Task: estimate the r2SCAN+U+rVV10 shifted to the HSE06 gap result for CoMoPoO6 (P21212).
Answer: RI (long-wavelength limit) 2.28, high-frequency dielectric constant 5.19, refractive index at 589 nm 2.38, birefringence Δn at long wavelengths 0.120, Δn(589 nm) 0.141 and νd 17

Q: What does r2SCAN+rVV10 shifted to the HSE06 gap give for C8H7ClN2 (C2/c, monoclinic)?
A: The RI (long-wavelength limit) is 1.77, the high-frequency dielectric constant is 3.13, the refractive index at 589 nm is 1.81, the birefringence Δn at long wavelengths is 0.335, the Δn(589 nm) is 0.382 and the νd is 23.

Q: What does r2SCAN+rVV10 shifted to the HSE06 gap give for HgI4K2Sn (C2/m, monoclinic)?
A: The RI (long-wavelength limit) is 2.21, the high-frequency dielectric constant is 4.90, the refractive index at 589 nm is 2.37, the birefringence Δn at long wavelengths is 0.048, the Δn(589 nm) is 0.054 and the direct optical absorption onset E_onset at 1 μm⁻¹ is 2.89 eV.

Task: estimate the r2SCAN+U shifted to the HSE06 gap result for CoCsO8S2 (P-1, triclinic).
Answer: RI (long-wavelength limit) 1.77, high-frequency dielectric constant 3.13, refractive index at 589 nm 1.89, birefringence Δn at long wavelengths 0.193, Δn(589 nm) 0.314 and direct optical absorption onset E_onset at 1 μm⁻¹ 2.75 eV